With a study of an altermagnet's splitting in HSE06 (with r²SCAN's k-mesh correction), we obtain for CuMn2LiAs2 (#93) (remark: from a coarse k-mesh) a mean AM spin splitting at the HSE06 level of 0.075 eV.
With r²SCAN+rVV10, we obtain for BiAl2As (#122) a net spin moment of 0.00 Bohr magnetons per atom.
Calculations on Ir4NbHfB4 (#1) with r2SCAN yield a ρ of 15.29 g/cm^3, a cohesive energy (E_coh) of 7.25 eV atom⁻¹ and a Fermi-level density of states of 0.33 per eV per atom.
Calculations on BeIr5Sc2B2 (#127) with r2SCAN yield a heat of formation of -0.89 eV atom⁻¹.
With r2SCAN, we obtain for CaBiAlO4 (I4mm) a ρ of 6.86 g/cm^3, an energy relative to the most stable decomposition products of 70 meV atom⁻¹ and a cohesive energy (E_coh) of 5.29 eV atom⁻¹.
Calculations on TaKSe3 (#160) with HSE06 yield a calculated lowest direct bandgap of 1.71 eV.
Calculations on PtBa2O2 (#87) with HSE06 yield a calculated lowest direct bandgap of 0.72 eV, a ρ of 7.98 g/cm^3 and an energy relative to the most stable decomposition products of 468 meV atom⁻¹.
With r2SCAN, we obtain for NiBe2Si (I4/mmm) a net spin moment of 0.00 Bohr magnetons per atom.